DFT results

DFT (PBEsol) predicts that a neutral Bi vacancy (site 3 of 4) in SrLa2Bi9 (P4/mmm) (24-atom cell, from the pure elements) has a formation energy of 1.01 eV. DFT (PBEsol) predicts that ruthenium at the iron position (RuFe) in FeCo5 (P-62m) (substituted fraction x = 1/6) (remark: doubtful) has a net spin moment of the cell of 56.83 μB. N12 gives a neutral iridium-on-tantalum antisite (IrTa) in TaIrRh (P63/mmc) (simulation box of 36 atoms) a density of states within about 0.4 eV of the Fermi level of 0.794 states/eV per atom. DFT (PBEsol) predicts that lithium at the zinc position (LiZn) (9-fold site) in Ba2Zn2Al (C2/m) (substituted fraction x = 1/12) has a density of states within about 0.4 eV of the Fermi level of 0.791 states/eV per atom. HSE06 hybrid DFT gives a (0 1 0) slab of Ba6IrO2 (C2/m) (film thickness 4.4 Å) a work function of 2.18 eV. r2SCAN meta-GGA gives Ba5ZnIn2 (Pbam) a lattice constant a of 7.679 Å, a lattice constant b of 14.39 Å, a lattice constant c of 6.036 Å, a density of 4.888 g/cm³, a mean distance to the nearest neighbour of 3.496 Å and a shortest distance between two atoms of 3.272 Å. vdW-DF-C09 gives a (001)-cut slab of Fe2Co (~12 Å slab cut parallel to {110} of the cubic parent structure, with Mn occupying the outermost Fe sites) a magnetic moment of 2.08 μB/atom. r2SCAN meta-GGA gives Ca2AuZn4Si3 (P-4m2) a lattice constant a of 4.100 Å and a lattice constant c of 10.76 Å. DFT (PBEsol) predicts that a neutral arsenic-on-sulfur antisite (AsS) (next to 2 As and 1 In) in a sheet of InAsS3 (simulation box of 20 atoms) (remark: doubtful) has a work function of 5.64 eV. DFT (PBEsol) predicts that Fe12SiGe3 (Pm-3m) has a formation energy of -0.22 eV/atom. HSE06 hybrid DFT predicts that iron at the nickel position (FeNi) in YNi4In (F-43m) (substituted fraction x = 1/16) (remark: doubtful) has a net spin moment of the cell of 10.55 μB. r2SCAN meta-GGA gives a (1 0 1) slab of YB4 (P4/mbm) (film thickness 5.2 Å) a density of states within about 0.2 eV of the Fermi level of 0.283 states/eV per atom. r2SCAN meta-GGA predicts that a (110)-cut slab of Mg2AuAg (thickness ~9 Å, Cu replacing the outermost Ag atoms) (remark: doubtful) has a work function of 3.95 eV. HSE06 hybrid DFT gives a neutral ruthenium-on-scandium antisite (RuSc) (site 3 of 3) in Sc5TiRu6 (Cmmm) (36-atom host supercell, chemical potentials taken from the elemental phases) (remark: doubtful: it includes the strain energy of another functional's geometry) a formation energy of 1.63 eV. MACE-MPA-0 (machine-learned potential) predicts that aluminum at the indium position (AlIn) in Ag5InSn (C2/c) (substituted fraction x = 1/4) has a substitution energy of -0.03 eV. MS-PBEl gives phosphorus at the sulfur position (PS) in Li4SSe (P4/mmm) (substituted fraction x = 1/4) a net spin moment of the cell of 1 μB and a largest spin moment on one atom of 0.312 μB. DFT-LDA gives a neutral strontium vacancy (VSr) (8-fold site) in Sr3Fe2O4Cl2 (I4/mmm) (simulation box of 33 atoms) a density of states within about 0.4 eV of the Fermi level of 0.349 states/eV per atom, a spin polarisation near the Fermi level of -61.92 %, a net spin moment of the cell of 21.77 μB and a largest spin moment on one atom of 3.213 μB. r2SCAN meta-GGA predicts that HgZnSTe (Cm) has a hole mass (harmonic mean over directions) of 0.161 m_e. DFT (PBEsol) gives Pt3Ge4 (C2/m) a volume of 17.5 Å³/atom. DFT (PBEsol) gives BaLa3 (R-3m) (remark: without LO-TO splitting) a highest zone-center phonon of 91 cm-1. r2SCAN meta-GGA gives a free-standing 2D crystal of WMo2Se4Te2 (Cm) (number of layers: 2) an electron effective mass of 0.52 m_e. HISS gives a (1 0 0) slab of Ag8Al (I4/mmm) (film thickness 17.1 Å) a work function of 4.05 eV. r2SCAN+rVV10 predicts that a (1 0 0) slab of V5Cr (Cmmm) (film thickness 8.3 Å) has a surface energy of 3.04 J/m2. r2SCAN meta-GGA gives the (101) surface of ScCuOS (P4/nmm) (13.2 Å film) (remark: doubtful: the cells may differ in a second way, such as a distortion that only some of them made, so their differences needn't come from the stated change) a theoretical band gap of 1.39 eV. SOGGA11 predicts that Ru3Rh2Co5 (P3m1) (remark: doubtful) has a density of states within about 0.4 eV of the Fermi level of 1.253 states/eV per atom, a spin polarisation near the Fermi level of -7.30 % and a largest spin moment on one atom of 1.683 μB. HSE06 hybrid DFT gives a (11-20) slab of AuSn2Sb (R3m) (film thickness 6.2 Å) a work function of 4.34 eV. r2SCAN meta-GGA gives a (0 0 1) slab of Ti5MoMn6 (Immm) (film thickness 6.2 Å) (remark: doubtful) a surface energy of 1.96 J/m2. rev-vdW-DF2 gives a sheet of 1T-HfS2 (P-3m1) (2 layers) an electron affinity of 5.36 eV. r2SCAN+SOC predicts that AgGa4Al3 (C2/m) (remark: doubtful: it includes the strain energy of another functional's geometry) has a formation energy of 0.10 eV/atom. rVV10 predicts that a sheet of NpI3 (Cmcm) (1 layer) has an ionization potential of 5.08 eV. HSE06 hybrid DFT gives a neutral oxygen vacancy (VO) (site 2 of 5) in TaTi5O12 (C2/m) (36-atom host supercell, chemical potentials taken from the elemental phases) (remark: doubtful: it includes the strain energy of another functional's geometry) a formation energy of 6.27 eV. SevenNet-0 (machine-learned potential) predicts that MoIr2Co (I4/mmm) has a bulk modulus of 249 GPa.